orthorhombic MoRh8Ta (space group Cmmm) (+2% biaxial strain in the (001) plane) was studied in MS-B86bl, where its average DOS within approximately ±0.2 eV of the Fermi level equals 1.047 states/eV per atom.
Within RPA@r2SCAN, rhombohedral GaMoO2 (space group R-3m) is found to have a formation enthalpy of -1.38 eV per atom.